First-principles data

Within DD-PBE0 on HSE06 geometries, Sn at the P position (SnP) in cubic GaP (charge 0, spin 1/2, about C1 symmetry, nucleus: P with 4 Ga at 2.34 to 2.37 Å, 3.94 Å from the atom with the most spin) (remark: the isotropic part lacks core polarization) is found to have an isotropic ³¹P hyperfine coupling a of 27.1 MHz and an axial ³¹P hyperfine coupling b (A∥ = a + 2b) of 18.9 MHz.
Mn at the In position (MnIn) in zinc-blende InP (space group F-43m) (charge -1, spin 5/2, about Td symmetry, nucleus: P with 1 Mn at 2.48 Å and 3 In at 2.54 Å, 2.48 Å from the atom with the most spin, mean of 4 alike) was studied in DD-PBE0 on HSE06 geometries (remark: the isotropic part lacks core polarization), where its isotropic ³¹P hyperfine coupling a equals 8.36 MHz and its axial ³¹P hyperfine coupling b (A∥ = a + 2b) equals 0.53 MHz.